First-principles data

formula; symmetry; method; result; observed
La3Ag9Au2; Immm; r2SCAN meta-GGA; formation energy -0.30 eV per atom; -
Li4TeO5; P-1; HSE06 hybrid DFT; "theoretical smallest direct band-gap energy Eg,dir 5.08 eV; theoretical Eg (with SOC) 4.90 eV; theoretical direct band gap with SOC 5.08 eV"; -
Y5Rh; C2/m, monoclinic; r2SCAN meta-GGA; "NN Y–Rh separation 2.83 Å; shortest Y–Y bond length 3.36 Å"; -
Y6Zn2In; Immm; r2SCAN meta-GGA; "absorption cross section per particle volume (C_abs/V) for a small sphere immersed in water, 400 to 700 nm 24 μm²/μm³; absorption cross section per particle volume (C_abs/V) for a small sphere immersed in water, 700 to 1350 nm 5.3 μm²/μm³"; -
Sc3VO7; C2221; r2SCAN meta-GGA; energy spacing of the two uppermost valence bands 0.17 eV; -
CaTiPt; P4/nmm, tetragonal; r2SCAN meta-GGA; net magnetization 0.00 μ_B/atom; -
PbTe; P63/mmc; HSE06 hybrid DFT; "theoretical smallest direct band-gap energy Eg,dir 0.46 eV; theoretical Eg (with SOC) 0.00 eV"; "PbTe (face-centred cubic): band gap = 0.29 eV; PbTe (rocksalt, Fm-3m): smallest direct gap = 0.32 eV (300 K, direct)"
Cu3AuIn; Imma; r2SCAN meta-GGA; "⟨q_Bader⟩(Cu) 0.04 e; ⟨q_Bader⟩(Au) -0.69 e; ⟨q_Bader⟩(In) 0.58 e"; -
SnTa2O6; C2/m, monoclinic; r2SCAN meta-GGA; "modulus of elasticity in shear 47.0 GPa; elastic modulus 122 GPa; Poisson's ratio ν 0.30; D_calc 7.35 g cm⁻³; bulk modulus under hydrostatic loading 94.5 GPa; universal anisotropy factor AU 0.99"; -
TmFe2Si2; I4/mmm, tetragonal; r2SCAN meta-GGA; "bulk resistivity times mean free path along the axis where the product is largest 24.5 ×10⁻¹⁶ Ω m²; spin polarization P of the electric current 83 %"; -
Ca4CuAl3; Pmm2, orthorhombic; r2SCAN meta-GGA; N(EF) 0.57 per eV per atom; -
C7H6ClNO3S; P2_1/c, monoclinic; r2SCAN+rVV10; energy spacing of the two uppermost valence bands 0.00 eV; -